the Σ5 (210)[001] symmetric tilt grain boundary in bcc Ta by r2SCAN + Landauer transport (remark: this method missed its lab check; may include another fault beside the boundary; may depend on the cell's size) → area-specific resistance 1.23 fΩ m², electron reflection coefficient R (mean) 68.2 %, ballistic Landauer conductance per unit area 0.5532 ×10¹⁵ S/m²
CsCl-type RuAl(110) / 6 atomic planes of rock-salt TiN(001) / CsCl-type RuAl(110) junction, listed from the bottom up, matched at 7:10:7 surface cells, strained by up to 0.9%, each crystal's close-packed rows turned from the last one's by 9° then 9° by r2SCAN + Landauer transport (remark: this method missed its lab check on sharp joins of pure metals; an idealized interface; it has moments that may be an artifact) → area-specific resistance 4.55 fΩ m², electron reflection coefficient R (mean) 86.1 %, ballistic Landauer conductance per unit area 0.1894 ×10¹⁵ S/m²
hcp Ru(0001) / 7 atomic planes of Ta-terminated WC-type TaN(0001) / hcp Ru(0001) junction, listed from the bottom up, matched at 16:13:16 surface cells, strained by up to 1.4%, each crystal's close-packed rows turned from the last one's by 14° then 14° by PBEsol + Landauer transport (remark: the same calculation in r2SCAN missed its lab check on sharp joins of pure metals; an idealized interface) → area-specific resistance 35.2 fΩ m², electron reflection coefficient R (mean) 98.3 %, ballistic Landauer conductance per unit area 0.02793 ×10¹⁵ S/m²
bcc W(110) / 4 atomic planes of W2N (fcc metal with ordered N in half of its octahedral holes)(001) / bcc W(110) junction, listed from the bottom up, matched at 8:3:8 surface cells, strained by up to 3%, each crystal's close-packed rows turned from the last one's by 8° then 8° by LAK + Landauer transport (remark: the same calculation in r2SCAN missed its lab check on sharp joins of pure metals; an idealized interface; a layer is distorted or partly rebuilt; a lower structure may exist) → area-specific resistance 2.94 fΩ m², electron reflection coefficient R (mean) 67.6 %, ballistic Landauer conductance per unit area 0.2295 ×10¹⁵ S/m²